rev-vdW-DF2 predicts that cyclo[CH(CH(CH3)2)CH2CH2CH(CH3)CH2CH2] adsorbed on Ru(10-11) has a largest C-C bond length inside the adsorbate of 1.55 angstrom.

rev-vdW-DF2 predicts that TaCp(NH)(CO) adsorbed on N-terminated ε-TaN(10-11) has a largest C-C bond length inside the adsorbate of 1.43 angstrom, a r(C–O) within the adsorbate of 1.34 angstrom and a r(Ta–N) within the adsorbate of 2.17 angstrom.

rev-vdW-DF2 predicts that the cyclo[CH(CH$_{2}$CH$_{3}$)CH$_{2}$CH$_{2}$CH$_{2}$CH$_{2}$CH$_{2}$] surface species on molybdenum (110) has a largest C-C bond length inside the adsorbate of 1.53 angstrom.

rev-vdW-DF2 predicts that Al/Ir-terminated IrAl(110) with adsorbed Al(C$_{2}$H$_{5}$)$_{3}$F (remark: a bond is so stretched that an adsorbate may be little more than its pieces) has a largest C-C bond length inside the adsorbate of 1.54 angstrom, a longest Al–C bond in the adsorbed species of 2.41 angstrom and a r(Al–F) within the adsorbate of 1.86 angstrom.

rev-vdW-DF2 gives Ir(EtCp)(cod) adsorbed on Ir(111) precovered with 7.4 O per nm² (1.61 nm² cell, cod: 1,5-cyclooctadiene) (remark: includes a transfer of charge that depends on the cell, and is probably overstated) a largest C-C bond length inside the adsorbate of 1.54 angstrom and a longest Ir–C bond in the adsorbed species of 2.30 angstrom.

rev-vdW-DF2 predicts that Ti(CH3C(CH2)CH3)Br3 adsorbed on Al-terminated γ-TiAl(110) (remark: some starts fell apart, so it may be short-lived) has a largest C-C bond length inside the adsorbate of 1.55 angstrom.

rev-vdW-DF2 gives Al(iPr-amd)Cl2 adsorbed on Al-terminated θ-CuAl2(001) (iPr-amd: N,N'-diisopropylacetamidinate) a largest C-C bond length inside the adsorbate of 1.53 angstrom, a longest Al–N bond in the adsorbed species of 2.00 angstrom, a longest C–N bond in the adsorbed species of 1.53 angstrom and a r(Al–Cl) within the adsorbate of 2.35 angstrom.

rev-vdW-DF2 gives Sc(cyclo[C(CH2)CHCHCHCH]) adsorbed on Al/Sc-terminated Al3Sc(111) a largest C-C bond length inside the adsorbate of 1.49 angstrom.